Simulation summary

Zn4Se3S [P-43m], temperature: 600, bands: hse06, carriers: holes, doping: 19 | perturbation theory (r²SCAN) | ε_∞ (AMSET input) 6.1
Ni6Si2B [P-62m] | r2SCAN | formation energy -0.47 eV atom⁻¹
La2SiP [Cmcm], (010) surface plane | r2SCAN | surface energy 0.72 J m-2
In2HfO5 (indium hafnium oxide) [Pnma] | DD-r²SCANH with spin-orbit coupling | calculated band gap 3.95 eV
Lu3InN2 [P63/mmc] | r²SCAN+rVV10 | mean atomic volume 17.0 A^3/atom
PbCuAsO4 [P2/c] | HSE06+D3 | calculated band gap 3.11 eV
Zn-Al compound ZnAl5 [P-3m1] | r²SCAN, from the optical spectrum | intraband plasma frequency 10.12 eV
Zn2TeSe [R3m] | phonons at Γ and the response to a field (r²SCAN) | low-frequency dielectric constant used as input to AMSET 10.3 | effective POP energy 27 meV
NbVCo [Cmcm] | r2SCAN | mass per unit volume 8.16 g/cm^3 | formation energy with respect to competing phases 19 meV per atom | cohesive energy 5.39 eV atom⁻¹ | electronic DOS g(E_F) 1.10 per eV per atom
CaLaFeTaO6 [Pc] | r2SCAN (remark: without scattering by spins) | lattice contribution to the thermal conductivity along a at 300 K (Boltzmann transport, r2SCAN functional) 2.91 W/(m K) | lattice thermal conductivity along the b axis at 300 K (BTE, r2SCAN) 2.35 W/(m K) | κ_ph ∥ c (300 K, BTE, r2SCAN) 2.80 W/(m K) | isotropic average of the lattice thermal conductivity tensor at 300 K without isotopic disorder (phonon Boltzmann equation, r2SCAN meta-GGA) 2.78 W/(m K) | max. principal κ_L (300 K, BTE, r2SCAN) 3.24 W/(m K)
Ta5Se4 [I4/m] | r2SCAN | bulk modulus 142 GPa
Ca3CdO4 (calcium cadmium oxide) [Imm2], wavelength: 248, thickness: 2000, diameter: 50, bias: 3, gap: HSE06, bands: semilocal, electron mobility: 50 | a device simulation on DFT inputs (remark: with an input set by hand) | electron mobility in the photodiode 50.0 cm² V⁻¹ s⁻¹
Tc-Al compound Tc2Al [I4/mmm] | r2SCAN | minimum over directions of the phonon-limited resistivity ρ at 300 K (r2SCAN, with SOC correction if any) 12.28 μΩ·cm
3R-AgNiO2 [R-3m] | r²SCAN+DMFT at 600 K, paramagnetic, with an assumed rate for phonons | DMFT-calculated specific electrical resistance at 600 K 178 μΩ·cm
V2C (vanadium carbide) [P-3m1], (0001) surface plane | r2SCAN | work function φ 4.77 eV
Li-Ag-In compound Li2AgIn [F-43m] | r2SCAN | magnetic moment per atom 0.00 μB/atom
Y-Ru-Cu compound Y3Ru2Cu [P4/mmm], spin-orbit: if heavy | r2SCAN | minimum over directions of the phonon-limited resistivity ρ at 300 K (r2SCAN, with SOC correction if any) 10.08 μΩ·cm | ratio of worst-direction to best-direction resistivity in r2SCAN, after any SOC correction 1.50 | Ziman resistivity ρ_e-ph at T = 77 K 2.37 μΩ·cm | relative increase in electron-phonon resistivity with temperature at 300 K in r²SCAN (spin-orbit correction included, if any) 0.352 % per K | Drude momentum relaxation time of electrons at 300 K in r2SCAN, with any spin-orbit coupling correction included 17.5 fs | r²SCAN intraband plasma frequency with spin-orbit coupling correction, if any 4.64 eV
Mg30ZnMnO32 (magnesium zinc manganese oxide) [P4/mmm] | Boltzmann equation in r²SCAN+U | mean phonon Γ/ω at 300 K (r2SCAN+U BTE) 0.87 %
GaTiTaO6 [P42nm] | r2SCAN | formation energy -2.88 eV atom⁻¹
AgZn2InTe4 (silver zinc indium telluride) [I-42m] | HSE06 | calculated direct gap E_g^dir 1.47 eV | calculated energy gap including spin-orbit interaction 1.19 eV | mass per unit volume 5.69 g/cm^3 | formation energy with respect to competing phases 9 meV per atom
BaZnSi (barium zinc silicide) [P63/mmc] | r2SCAN | magnetic moment per atom 0.00 μB/atom
CuIn3Se5 (copper indium selenide) [P1] | r2SCAN | mass per unit volume 5.41 g/cm^3 | formation energy with respect to competing phases 5 meV per atom | cohesive energy 3.27 eV atom⁻¹
double perovskite La2MgIrO6 | r2SCAN | calculated direct gap E_g^dir 0.34 eV
Pd-Au-Tl compound PdAuTl2 [P-3m1] | r2SCAN | mass per unit volume 12.79 g/cm^3 | formation energy with respect to competing phases 13 meV per atom | cohesive energy 3.06 eV atom⁻¹ | electronic DOS g(E_F) 0.38 per eV per atom